According to r²SCAN, CaAgO$_2$ in Pmma, No. 51 has an atomic volume of 13.3 Å³ per atom. At the r²SCAN level, Pd$_8$Al$_2$Te in C2/m, No. 12 shows an atomic volume of 15.7 Å³ per atom.